According to a search for surface states (r2SCAN+rVV10), SrCa₂Pb₄S₇ [I4/mmm] has a calculated Eg(surface, semilocal) of 1.19 eV.
According to r2SCAN+U, NiRe₂O₈ [P3̄m1] has a calculated bandgap of 4.19 eV.
At the r2SCAN level, orthorhombic CuS [Cmcm] shows a theoretical density of 4.74 g cm⁻³, an energy above the lowest-energy combination of other phases of 8 meV per atom, a cohesion energy of 3.71 eV/atom and a DOS at the Fermi level of 0.28 per eV per atom. As measured, CuS (P63/mmc) has a cohesive energy of 670.2 kJ/mol (298.15 K, atomisation enthalpy at 298 K). As measured, CuS (hexagonal, P63/mmc) has a density of 4.6 g/cm³ (298 K).
At the r2SCAN level, a (101̄1) slab of Co₂Ir₃ [R3̄m] shows a work function φ of 5.18 eV.
At the the study of a defect (r2SCAN, against HSE06's band edges, with one trapped carrier's self-interaction removed) level, the Naᵢ defect in olivine-type BeAl₂O₄ shows an energy of formation of the defect with the Fermi energy at the gap centre, in the growth limit that favours it of 3.34 eV and a Na_i formation energy (EF at midgap, elemental Na reference) of 3.19 eV.
At the r2SCAN level, La₃SnN [Cmcm] shows a mean atomic volume of 27.4 Å³ per atom.
According to r2SCAN, a (331) slab of ScMgIr₂ [Fm3̄m] has an E_surf of 2.21 J m⁻².
According to r2SCAN, with faces that a learned potential relaxed and DFT didn't, Ti₈C₇ [P4₃32] has a 5 nm particle formation energy from slabs optimized with a machine learning potential rather than DFT of -0.761 eV/atom.
At the r2SCAN level, Ca2Re3O12 [C2/c] shows a mean atomic volume of 14.2 Å³ per atom.
At the r2SCAN level, a (010) slab of K₉BaO(CN₂)₄F [P2] shows an E_surf of 0.25 J m⁻².
According to r2SCAN, DyOF [P4/nmm] (remark: 4f levels left out) has a calculated minimum direct band gap of 5.71 eV.
According to r2SCAN, CoNi₃GaGe₃ [Pmn2₁] has a mean atomic volume of 13.2 Å³ per atom.
According to r2SCAN, a (111) slab of NiZnAl₂ [Fm3̄m] (no spin) (remark: perhaps lowered by a distortion) has an E_surf of 0.68 J m⁻².
According to the study of doping limits (r2SCAN, against HSE06's band edges), GaSnSbO₆ [P4₂nm] has a p-type Fermi level limit above Ev of 2.25 eV and an n-type Fermi-level pinning position below the conduction band edge of -0.27 eV.
At the r2SCAN, against HSE06's band edges level, the Hᵢ defect in CuBe₂GaTe₄ [I4̄] shows a position of the defect's donor level below E_CBM of 0.88 eV, a defect acceptor level above the valence band edge of 0.74 eV, a deepest defect level measured from the nearest band edge of 0.74 eV and a ΔE_form(H_i, q = +1) at the VBM of 1.42 eV.
At the r2SCAN+rVV10 level, Zn₄In₃Ga₃As₆Te₄ [P1] shows a ΔEf of -0.43 eV/atom.
According to r2SCAN, Nb9C6Sb2 [P-31m] has a theoretical density of 7.60 g cm⁻³, an energy above the lowest-energy combination of other phases of 160 meV per atom, a cohesion energy of 6.86 eV/atom and a DOS at the Fermi level of 0.64 per eV per atom.
At the r2SCAN level, SrNi₃In₂ [P6/mmm] shows a mean atomic volume of 18.2 Å³ per atom.
According to r2SCAN, CaPoO₃ [Pnma] has a mean atomic volume of 15.1 Å³ per atom.
At the r2SCAN level, the neutral V_N defect in CrTi₄N₅ [I4/mmm] (N-rich) shows an E_f of 2.43 eV.
At the a learned potential, on slabs that it relaxed and DFT didn't level, SrBi₂O₄ [Pnma] shows a Wulff-averaged surface energy from slabs optimized by a machine learning interatomic potential without DFT relaxation of 0.58 J m⁻², a fractional contribution of the dominant facet family to the Wulff surface area, using MLFF-relaxed rather than DFT-relaxed slabs of 32 %, a flatness of the Wulff construction from slabs optimized with a machine-learned interatomic potential and not with DFT of 1.02, an elongation of the equilibrium crystal shape from slabs relaxed with a machine-learned potential rather than DFT of 1.07 and a Wulff shape sphericity (MLIP-relaxed slabs, no DFT relaxation) of 0.92.
According to PBEsol against the same mixture relaxed again, Fe₄BP₂ [I4/mcm] (compare: mixture) has a PBEsol energy relative to the mixture of competing phases of 127 meV per atom.
At the r2SCAN+rVV10 level, MoO₂Cl₂ [Cmc2₁] shows a bulk modulus of 18 GPa.
At the r2SCAN level, the (12-1) surface of Zn2Ge3Ta2O13 [P-1] shows an ionization energy of 7.49 eV.
At the r2SCAN level, a (100) slab of Ni₁₃Si₃ [Im3̄m] shows an E_surf of 2.46 J m⁻².
According to r2SCAN, a (101) slab of LiPd₄ [I4/m] has an E_surf of 1.56 J m⁻².
According to r2SCAN+rVV10, Mg₈MoCd₇Sn₁₅BAs₃₂ [P1] has a maximum local magnetic moment of 1.76 μ_B, a μ0M of 0.00 T and an energy by which FM order is favored over the best competing order of -2 meV per magnetic atom.
At the r2SCAN+rVV10 level, RbCu₂Br₃ [Pnma] shows a ΔEf of -0.90 eV/atom.
At the HSEsol level, Al₄Si₂C₅ [P2₁/c] shows a net magnetization of 0.00 μ_B/atom.
According to r2SCAN+rVV10, LaAlN2 [I-42d] has a theoretical density of 5.77 g cm⁻³, an energy above the lowest-energy combination of other phases of 170 meV per atom and a cohesion energy of 5.88 eV/atom.
At the r2SCAN+rVV10 level, the neutral V_Cu defect in CsThCuPo₃ [Cmcm] shows a change in net spin moment caused by a single vacancy of 0.00 μ_B.
According to r2SCAN, Zr₆ON₅ [C2/m] has a net magnetization of 0.00 μ_B/atom.